We ran ωB97X-D3(BJ) on the gas-phase ligand-exchange reaction HfCl4 + Al(C2H5)3 → Hf(C2H5)Cl3 + Al(C2H5)2Cl and found that its length of the newly formed Hf–C bond in the first product is 2.17 angstrom, its Mayer bond order of the new Hf-C bond in the first product is 1.07, its q_Hirshfeld(Hf) in product 1 is 0.67 e, its Al–Cl internuclear separation for the new bond in the second-listed product is 2.11 angstrom, its Mayer bond order of the new Al-Cl bond in the second product is 1.14 and its Hirshfeld charge at the Al center of the second product is 0.56 e.

When the gas-phase reaction Hf(CH3)2Cp2 + Si(O)(OSiH3)2 → Hf(OSi(OSiH3)2(cyclo[CHCHCHCHCH]))(CH3)2Cp (second reactant: a molecular model of a silanone, which is an Si=O; surface modeled: silica) is calculated with ωB97X-D3(BJ), the length of the reacting Hf–C bond in the first reactant is 2.50 angstrom, the Mayer bond order of the reacting Hf-C bond in the first reactant is 1.67 and the Hirshfeld charge of Hf in the first reactant is 0.53 e.

When the gas-phase reaction HfCpCl3 + cyclo[NHSiH2NHSiH2] → Hf(cyclo[NSiH2NHSiH2])Cl3 + CpH (second reactant: a molecular model of a silazane ring of two Si; surface modeled: silicon nitride) is calculated with ωB97X-D3(BJ), the length of the reacting Hf–C bond in the first reactant is 2.47 angstrom, the Mayer bond order of the reacting Hf-C bond in the first reactant is 1.82 and the Hirshfeld charge of Hf in the first reactant is 0.56 e.

When gaseous HfEt4 is calculated with PBE0-D3(BJ), the coordination bond length Hf-C, central atom to ligand is 2.208 angstrom, the q(Hf) of the central atom, IAO is 1.51 e and the Q_Bader of the central Hf is 2.26 e.

When gaseous Hf(iBu)(OMe)3 is calculated with PBE0-D3(BJ), the coordination bond length Hf-C, central atom to ligand is 2.235 angstrom, the coordination bond length Hf-O, central atom to ligand is 1.909 angstrom, the q(Hf) of the central atom, IAO is 1.51 e and the Q_Bader of the central Hf is 2.56 e.

When the reactant complex of the gas-phase reaction HfCpCl3 + Si(NH2)4 → Hf(NHSi(NH2)3)Cl3 + CpH (singlet; second reactant: a molecular model of an amino group; surface modeled: silicon nitride) is calculated with ωB97X-D3(BJ), the d(Hf–C) for the bond broken by the reaction is 2.50 angstrom, the MBO of the Hf–C bond that breaks in the reaction is 1.84, the d(H–N) for the bond broken by the reaction is 1.01 angstrom, the MBO of the H–N bond that breaks in the reaction is 0.89, the hafnium–nitrogen distance for the bond that the reaction forms is 2.37 angstrom and the hafnium-nitrogen bond order from Mayer analysis for the bond that the reaction forms is 0.49.

When the reactant complex of the gas-phase reaction Hf(CH3O)3Cp + Si(O)(OSiH3)2 → Hf(OSi(OSiH3)2(cyclo[CHCHCHCHCH]))(CH3O)3 (singlet; second reactant: a molecular model of a silanone, which is an Si=O; surface modeled: silica) is calculated with ωB97X-D3(BJ), the d(Hf–C) for the bond broken by the reaction is 2.61 angstrom, the MBO of the Hf–C bond that breaks in the reaction is 0.67, the hafnium–oxygen distance for the bond that the reaction forms is 4.25 angstrom, the hafnium-oxygen bond order from Mayer analysis for the bond that the reaction forms is 0.00, the silicon–carbon distance for the bond that the reaction forms is 1.95 angstrom and the silicon-carbon bond order from Mayer analysis for the bond that the reaction forms is 0.79.

We ran ωB97X-D3(BJ) on the transition state of the gas-phase reaction HfCpCl3 + Si(OH)2(OSiH3)2 → Hf(OSi(OH)(OSiH3)2)Cl3 + CpH (singlet path; second reactant: a molecular model of a geminal silanol; surface modeled: silica) (remark: another of the model's groups binds in the highest saddle, which may lie too low) and found that its distance between the Hf and C atoms of the bond being broken is 2.49 angstrom, its Mayer bond order (MBO) of the Hf–C bond being broken is 0.81, its distance between the H and O atoms of the bond being broken is 1.23 angstrom, its Mayer bond order (MBO) of the H–O bond being broken is 0.39, its incipient Hf–O bond distance is 2.13 angstrom and its BO_Mayer(Hf–O) of the forming bond is 0.63.

We ran ωB97X-D3(BJ) on the gas-phase reaction Hf(CH3O)3Cp + C6H5OH → Hf(OC6H5)(CH3O)3 + CpH (second reactant: a molecular model of a phenolic hydroxyl; surface modeled: an oxidised carbon mask, or a resist) and found that its length of the reacting Hf–C bond in the first reactant is 2.51 angstrom, its Mayer bond order of the reacting Hf-C bond in the first reactant is 1.56, its Hirshfeld charge of Hf in the first reactant is 0.73 e, its separation between the H and O atoms of the second reactant's reacting bond is 0.96 angstrom and its H–O Mayer bond order in the second reactant (reacting bond) is 0.96.

We ran ωB97X-D3(BJ) on the product complex of the gas-phase reaction Hf(CH3O)(MeCp)2(CH3) + Si(NH2)4 → Hf(NHSi(NH2)3)(CH3O)(MeCp)(CH3) + MeCpH (singlet; second reactant: a molecular model of an amino group; surface modeled: silicon nitride; MeCpH: 1-methylcyclopentadiene) and found that its d(Hf–C) for the bond broken by the reaction is 4.15 angstrom, its MBO of the Hf–C bond that breaks in the reaction is 0.03, its d(H–N) for the bond broken by the reaction is 2.66 angstrom, its MBO of the H–N bond that breaks in the reaction is 0.00, its hafnium–nitrogen distance for the bond that the reaction forms is 2.11 angstrom and its hafnium-nitrogen bond order from Mayer analysis for the bond that the reaction forms is 0.89.

When the reactant complex of the gas-phase reaction Hf(CH3O)(MeCp)2(CH3) + Si(OH)(NH2)3 → Hf(OSi(NH2)3)(CH3O)(MeCp)(CH3) + MeCpH (singlet; second reactant: a molecular model of a silanol on nitride; surface modeled: silicon nitride; MeCpH: 1-methylcyclopentadiene) is calculated with ωB97X-D3(BJ), the d(Hf–C) for the bond broken by the reaction is 2.49 angstrom, the MBO of the Hf–C bond that breaks in the reaction is 1.68, the d(H–O) for the bond broken by the reaction is 0.98 angstrom, the MBO of the H–O bond that breaks in the reaction is 0.85, the hafnium–oxygen distance for the bond that the reaction forms is 3.95 angstrom and the hafnium-oxygen bond order from Mayer analysis for the bond that the reaction forms is 0.05.

When the gas-phase reaction Hf(CH3)2Cp2 + SiF(OSiH3)3 → Hf(CH3)Cp2F + Si(CH3)(OSiH3)3 (second reactant: a molecular model of a fluoride; surface modeled: silica) is calculated with ωB97X-D3(BJ), the length of the reacting Hf–C bond in the first reactant is 2.25 angstrom, the Mayer bond order of the reacting Hf-C bond in the first reactant is 1.07, the Hirshfeld charge of Hf in the first reactant is 0.53 e, the separation between the Si and F atoms of the second reactant's reacting bond is 1.58 angstrom, the Si–F Mayer bond order in the second reactant (reacting bond) is 1.22 and the q(Si) (Hirshfeld, reacting atom of reactant 2) is 0.63 e.